Computed values

| Formula | Symmetry | System | Theory | Result |
|---|---|---|---|---|
| SrInF6 | Fm-3m | - | r²SCAN | average DOS within approximately ±0.2 eV of the Fermi level 2.277 states/eV per atom |
| Mo4ZrN4 | I4/m | - | r²SCAN | average DOS within approximately ±0.2 eV of the Fermi level 0.435 states/eV per atom |
| Mo3N | P6_322 | - | TM | average DOS within approximately ±0.2 eV of the Fermi level 0.680 states/eV per atom |
| AlRuGa | Pmmm | - | r²SCAN | average DOS within approximately ±0.2 eV of the Fermi level 0.338 states/eV per atom; ⟨vF⟩ 8.600 10⁵ m/s; orientationally averaged unscreened plasma frequency 6.661 eV; directionally averaged resistivity–mean free path product 10.21 10⁻¹⁶ Ω m² |
| ZrPtNi4 | F-43m | at 7.5 gigapascals | HSE06 | average DOS within approximately ±0.2 eV of the Fermi level 0.557 states/eV per atom |
| Mg2GaSi | Amm2 | -2.25% uniaxial strain along [100] | PBEsol | average DOS within approximately ±0.2 eV of the Fermi level 0.231 states/eV per atom; ⟨vF⟩ 8.213 10⁵ m/s; strain energy per atom 3.677 meV per atom; tension-positive uniaxial stress -2.815 GPa |
| PtSi4C4Sn | P3m1 | (11-20)-plane biaxial strain: +1% | LDA | average DOS within approximately ±0.2 eV of the Fermi level 0.150 states/eV per atom |
| NbCu5 | Cmmm | - | r²SCAN | average DOS within approximately ±0.2 eV of the Fermi level 0.370 states/eV per atom |
| YNi3Ag2 | P6/mmm | - | r²SCAN | average DOS within approximately ±0.2 eV of the Fermi level 0.707 states/eV per atom |
| Al3Ni2 | Immm | - | r2SCAN+rVV10 | average DOS within approximately ±0.2 eV of the Fermi level 0.416 states/eV per atom |
| WMoPt4 | P4/mmm | uniaxial strain ε = +2.4% along [001] | TPSS | average DOS within approximately ±0.2 eV of the Fermi level 0.673 states/eV per atom; tension-positive uniaxial stress 7.252 GPa |
| RuAl | Pmmn | - | PBEsol | average DOS within approximately ±0.2 eV of the Fermi level 1.038 states/eV per atom; ⟨vF⟩ 3.233 10⁵ m/s; orientationally averaged unscreened plasma frequency 5.444 eV; directionally averaged resistivity–mean free path product 7.213 10⁻¹⁶ Ω m² |
| Y2Cu2Ga | Cmmm | - | LDA (VWN) | average DOS within approximately ±0.2 eV of the Fermi level 0.730 states/eV per atom |
| RuO2 | P4_2/mnm | - | rMS-RPBEl | average DOS within approximately ±0.2 eV of the Fermi level 0.505 states/eV per atom |
| MgTiAuPt | F-43m | - | OFR2 | average DOS within approximately ±0.2 eV of the Fermi level 0.724 states/eV per atom; ⟨vF⟩ 4.385 10⁵ m/s |
| La2Ni2O3N | Fmmm | - | PBEsol | average DOS within approximately ±0.2 eV of the Fermi level 0.536 states/eV per atom; electron spin polarization in an energy window around EF -9.95 %; largest atomic spin magnetic moment 0.176 μB |